Computed values

We ran r2SCAN + spin-orbit coupling on CdS2O7 in P21/c and found that its spin splitting ΔE$_{VB}$ is 0.00 meV, its valence-band spin-splitting strength α$_{v}$ is 0.00 eV Å, its spin-orbit-induced spin splitting in the conduction band is 0.00 meV and its conduction-band spin-splitting coefficient α is 0.00 eV Å.

We ran r2SCAN + spin-orbit coupling on BiCuPdSe$_{3}$ in P2$_{1}$2$_{1}$2$_{1}$ and found that its spin splitting ΔE$_{VB}$ is 41 meV and its spin-orbit-induced spin splitting in the conduction band is 35 meV.

When ordered Rb$_{0.5}$K$_{1.5}$S in P$\bar{4}$m2 is calculated with r2SCAN + spin-orbit coupling, the spin splitting ΔE$_{VB}$ is 0.00 meV and the spin-orbit-induced spin splitting in the conduction band is 0.00 meV.

We ran r2SCAN + spin-orbit coupling on Tl$_{4}$UO$_{2}$(CO$_{3}$)$_{3}$ in C2/c and found that its spin splitting ΔE$_{VB}$ is 0.00 meV, its valence-band spin-splitting strength α$_{v}$ is 0.00 eV Å, its spin-orbit-induced spin splitting in the conduction band is 0.00 meV and its conduction-band spin-splitting coefficient α is 0.00 eV Å.